Calculated properties

Compound	Symmetry	System	Functional	Remark	Result	experiment
TiNiSi2	Pmn21	-	WC	-	near-Fermi-level density of states (DOS, window half-width ≈ 0.2 eV) 0.358 states/eV per atom	-
BiSbTe3	R3m	two-dimensional crystal, 1-layer	PBEsol+D3(BJ)	doubtful: it includes the strain energy of another functional's geometry	cleaving energy 0.72 J/m^2	-
Ge3C	R3m	-	DFT (PBEsol)	-	a 3.608 angstrom; unit cell dimension c 18.28 angstrom; density 5.558 g/cc; mean NN distance 2.125 angstrom; minimum nearest-neighbour distance 1.999 angstrom	-
Hf2N2O(001) surface	C2/c	7.2 Å thin film	DFT (r2SCAN)	-	E_vac − E_VBM 7.38 eV	-
SnGe2Si2	Cm	Si_Ge (q = 0) center (next to 3 Si and 1 Sn), 30-atom host supercell, chemical potentials taken from the elemental phases	DFT (r2SCAN)	doubtful: it includes the strain energy of another functional's geometry	formation enthalpy 0.08 eV	-
Al2PAs(11-20) surface	P3m1	11.8 Å thin film	MACE-MPA-0 (machine-learned potential)	-	surface energy σ 0.64 J/m^2	-
BN	P-6m2	two-dimensional crystal, layer count 3	DFT (r2SCAN)	-	electron affinity (EA) 1.00 eV	BN (cubic, F-43m): electron affinity -0.3 eV
Mg3CdCu8	P-4m2	V_Mg (q = 0) center (next to 12 Cu and 4 Mg), calculated in a cell of 24 atoms	DFT (r2SCAN)	-	average outward breathing displacement of the defect's nearest neighbours -0.021 angstrom; largest host-atom relaxation distance 0.227 angstrom	-
TiNbN2	P3m1	(11-20) surface, 8.0 Å film	DFT (PBEsol)	doubtful: it includes the strain energy of another functional's geometry	surface energy σ 1.63 J/m^2	-
rhombohedral Sb2Se3	R-3m	neutral Sb-on-Se antisite (6-fold site), 35-atom cell	RPBE	-	theoretical highest occupied to lowest unoccupied eigenvalue gap 0.000 eV	-
Si5C3	Cm	(010) surface, 6.4 Å film	vdW-DF-C09	-	E_vac − E_VBM 4.74 eV	-
Ga3AlN4	Cm	(010) surface, 6.3 Å film	DFT (PBEsol)	-	E_vac − E_VBM 5.94 eV	-